{"formula": "tetragonal LaOF (001) deposited on tetragonal TiAl (110)", "xc": "r2SCAN+rVV10", "remark": "this method missed its lab check", "electronic permittivity of the film along the normal": 3.15}